Calculated properties

Formula  Case  Functional  Remark  Trap energy ET − EV for the +4/+3 transition, with respect to the GaN valence band [eV]
O vacancy with 2 N in place of 2 O beside it near the interface of SiO2 on the polar faces of GaN  0.7 Å into the amorphous SiO2 from interface 1, the Ga face, (0001), of GaN against SiO2  TASK  one site in one model; one charge is only metastable; involves a charge at which two N have bonded as N2 or its anion; includes a wider rearrangement of the stack; its depth differs with its charge; the same calculation in HSE06 missed its lab check  -0.33